First-principles data

With PBE+D3(BJ), we obtain for zirconium titanium tin sulfide (ZrTi2SnS8) [C2/m] (+3% strain applied along the [100] axis) a lattice constant a of 24.01 Å, a length of lattice vector b of 3.513 Å, a unit cell dimension c of 6.095 Å, a calculated density of 3.760 g/cm^3, a mean NN distance of 2.490 Å and a minimum first-shell coordination distance d_min of Zr of 2.533 Å.